At the r2SCAN + SOC level, n-type carriers in permingeatite (Cu<sub>3</sub>SbSe<sub>4</sub>) (remark: The undoped crystal's own electrons and holes change the coefficient by 10 μV/K or more up to 10²¹ per cm³ at 300 K, up to 10²¹ at 600 K and up to 10²¹ at 900 K, and the second set's often at heavier doping and lower temperature too. Those values, of which some even have their sign reversed, hang on the overlap, and on giving electrons and holes the same relaxation time. r2SCAN can close a real gap. HSE06 gives these bands no gap) shows a Seebeck coefficient at 600 K and a carrier concentration of 1e+18 cm⁻³ of 36 μV K⁻¹, a Seebeck coefficient at 600 K and a carrier concentration of 1e+19 cm⁻³ of 36 μV K⁻¹, a Seebeck coefficient at 600 K and a carrier concentration of 1e+20 cm⁻³ of 34 μV K⁻¹ and a Seebeck coefficient at 600 K and a carrier concentration of 1e+21 cm⁻³ of 6 μV K⁻¹.
According to HSE06 + SOC, hole carriers in ZrTi<sub>2</sub>N<sub>4</sub> (space group Cmcm) has a Seebeck coefficient at 900 K and a carrier concentration of 1e+18 cm⁻³ of -7 μV K⁻¹, a Seebeck coefficient at 900 K and a carrier concentration of 1e+19 cm⁻³ of -4 μV K⁻¹, a Seebeck coefficient at 900 K and a carrier concentration of 1e+20 cm⁻³ of 18 μV K⁻¹ and a Seebeck coefficient at 900 K and a carrier concentration of 1e+21 cm⁻³ of 83 μV K⁻¹.